First-principles data

CpH adsorbed on Ni-terminated δ-Ni2Si(100) (axes b < a < c) precovered with 15.3 Si per nm², 1.05 nm² cell
functional: rev-vdW-DF2
net Bader charge on the adsorbate: -1.01 e
work function change on adsorption: -0.48 eV
highest harmonic wavenumber of the adsorbate: 3119 cm-1

bare W(110), band of the antisymmetric deformation of CH3 bonded to Si and W (mixed with the umbrella of CH3 bonded to Si and W; the lower in wavenumber of 2 such; 2 modes per cell) at the reacting site after the step SiMe3(NMe2) → SiMe3* + NMe2*, 1.1 nm² cell
functional: r2SCAN+rVV10
remark: such values missed their lab check in r2SCAN+rVV10; the product may have lower forms
harmonic wavenumber of the band's lowest mode: 1299 cm-1
harmonic wavenumber of the band's highest mode: 1312 cm-1

adsorbed Cr monomer at a type-B step (triangular microfacet) on Ag(111)
functional: RPBE
remark: the same calculation in r2SCAN+rVV10 missed its lab check on metal adatoms
adsorption energy at the step's foot, from the free atom (negative if bound): -1.975 eV

bare Ir(111) slab, Mo atom (in Cl3Mo; bonded to 3 Cl, and to 3 Ir of the surface) of the adsorbed product of the step MoCl4* → MoCl3* + Cl* (earlier: MoCl5 dissociates at its bond to Cl), surface coverage 0.98 nm⁻²
functional: PBEsol ΔSCF on r2SCAN+rVV10 geometries
remark: its lab check passed, but had no case like this; its calibration, in a metal, may not carry over; the product may have lower forms; less sure for a transition metal in a compound
core-level Mo 3d5/2 binding energy (from the Fermi level, calibrated to one measured line): 228.57 eV